Simulation summary

PET-OMat-S (machine-learned potential) gives MoTiN2 (space group P-6) a Voigt–Reuss–Hill shear modulus of 134.6 GPa, a polycrystalline Young's modulus (Hill) of 348.7 GPa, a C11 of 437.9 GPa, a C12 of 222.8 GPa, a C13 of 164.3 GPa and a C33 of 580.7 GPa. PET-OMat-S (machine-learned potential) gives NiPtCoMn (space group Pmmm) a Voigt–Reuss–Hill shear modulus of 96.57 GPa and a polycrystalline Young's modulus (Hill) of 227.9 GPa. PET-OMat-S (machine-learned potential) gives Tl4As3 (space group R-3m) a Voigt–Reuss–Hill shear modulus of 8.50 GPa, a polycrystalline Young's modulus (Hill) of 23.35 GPa, a C11 of 43.71 GPa, a C12 of 21.66 GPa, a C13 of 25.46 GPa and a C33 of 44.55 GPa. SevenNet-l3i5+D3(BJ) (machine-learned potential) gives TiZrSr2O6 (space group Amm2) a Voigt–Reuss–Hill shear modulus of 37.78 GPa, a polycrystalline Young's modulus (Hill) of 103.6 GPa, a polycrystalline Poisson's ratio ν (Hill average) of 0.371, a longitudinal sound speed in the polycrystalline material of 6.057 km/s, a transverse wave speed cT in a polycrystalline solid of 2.739 km/s and a θD from elastic constants of 385.9 K.